Calculated properties

| Compound | Space group | Functional | Fermi-level density of states [per eV per atom] |
|---|---|---|---|
| strontium calcium magnesium silicide SrCaMg₂Si₂ | P3̄m1 | DFT-r2SCAN | 0.090 |
| Ni6ZnAl8 | R-3 | DFT-r2SCAN | 0.26 |
| V₁₀Ge₆N | P3̄1m | DFT-r2SCAN | 0.68 |
| Zn-In-Bi compound ZnIn₂Bi | R3m | r2SCAN+rVV10 | 0.38 |
| MgTiRh2 | P4/mmm | DFT-r2SCAN | 0.21 |
| Sc-Ir-In compound ScIrIn₂ | Cmcm | DFT-r2SCAN | 0.48 |
| Zn12Bi | I4/mmm | DFT-r2SCAN | 0.30 |
| Pd7Au5 | C2/m | DFT-r2SCAN | 1.00 |